Computed values

Crystal  Symmetry  Functional  Average DOS within approximately ±0.2 eV of the Fermi level [states/eV per atom]
TiVZn6  P4/mmm  DFT (PBEsol)  0.671